triclinic ordered SnS1.5Te0.5 (P1), substitutional arsenic on the tellurium site (site 1 of 2), 1 out of 4
functional: r2SCAN+D3(BJ)
lattice constant a: 3.679 Å
lattice constant b: 6.538 Å
lattice constant c: 13.11 Å
mean distance from the doped site to its 3 nearest neighbours: 2.683 Å
change in volume per atom: -1.591 %